{"formula": "Ni₂CuGa", "sg": "P4/mmm", "case": "in the Ni₂CuSn lattice", "xc": "WC", "calculated bandgap [eV]": 0.00}
{"formula": "Mg₂ZnSe₂Te", "sg": "Cmc2₁", "xc": "r²SCAN", "calculated bandgap [eV]": 2.79}
{"formula": "TiVMo2O6", "sg": "R3", "case": "+2% uniaxial strain along [0001]", "xc": "HSE06", "remark": "doubtful", "calculated bandgap [eV]": 0.00}
{"formula": "Cu2FeSiS4", "sg": "Pmn21", "case": "spins 90° spiral", "xc": "HSE06", "calculated bandgap [eV]": 2.28}
{"formula": "Ba₂BiAsO₆", "sg": "Fm3̄m", "xc": "PBEsol", "calculated bandgap [eV]": 1.50}
{"formula": "Al₅P₂As₃", "sg": "I4̄m2", "case": "external pressure of 2 GPa", "xc": "AM05", "calculated bandgap [eV]": 1.33}
{"formula": "Sc₆TeO₁₂", "sg": "R3̄", "case": "external pressure of 12 GPa", "xc": "TM", "calculated bandgap [eV]": 4.28}
{"formula": "Ba2RuFeO6", "sg": "Fm-3m", "xc": "HSE06", "remark": "doubtful", "calculated bandgap [eV]": 1.43}
{"formula": "B7N4P3", "sg": "I-4m2", "xc": "HSE06", "calculated bandgap [eV]": 1.54}
{"formula": "perovskite KNiF₃", "case": "(001) in-plane biaxial strain of -1.5%", "observed": "unstrained KNiF3 (cubic perovskite, Pm-3m): band gap 6.2 eV (approximate value)", "xc": "WC", "calculated bandgap [eV]": 1.30}
{"formula": "Cs₂TcF₆", "sg": "P3̄m1", "xc": "LDA", "calculated bandgap [eV]": 0.00}
{"formula": "MnFe₅Tl₄", "sg": "P4/mmm", "xc": "HSE06", "remark": "doubtful: the cell isn't fully relaxed", "calculated bandgap [eV]": 0.00}
{"formula": "Nb₄MnRu", "sg": "Pmmn", "xc": "LDA", "calculated bandgap [eV]": 0.00}
{"formula": "Ta₅W₄", "sg": "P3̄m1", "xc": "MS-PBEl", "calculated bandgap [eV]": 0.00}
{"formula": "Zr₃PtNiCuAl₃", "sg": "P6̄", "xc": "HISS", "calculated bandgap [eV]": 0.00}
{"formula": "AgCu", "sg": "P4/mmm", "case": "[110] axis strained uniaxially by -1.5%", "xc": "r²SCAN+D3(BJ)", "calculated bandgap [eV]": 0.00}
{"formula": "C₈H₆N₂O₂Se₄", "sg": "P1̄", "case": "in the C₈H₆N₂O₂S₄ lattice", "xc": "HSE06+D3(BJ)", "calculated bandgap [eV]": 1.23}
{"formula": "NaAg3C4N4S4", "sg": "P1", "xc": "PBEsol", "calculated bandgap [eV]": 2.56}
{"formula": "Ga3B3As4P2", "sg": "P3m1", "xc": "LDA", "calculated bandgap [eV]": 0.24}
{"formula": "Cu₂HPO₄", "sg": "P1", "xc": "HSE06", "calculated bandgap [eV]": 3.19}
{"formula": "Sn₅Se₂I₆", "sg": "C2/m", "xc": "HSE06", "calculated bandgap [eV]": 1.80}
{"formula": "Y3As2Bi", "sg": "P-3m1", "xc": "PBEsol", "calculated bandgap [eV]": 0.00}
{"formula": "wurtzite ZnPo", "case": "(0001) in-plane biaxial strain of +1%", "xc": "HSE06", "calculated bandgap [eV]": 0.43}
{"formula": "InGaAlN₃", "sg": "P3m1", "xc": "WC", "calculated bandgap [eV]": 0.79}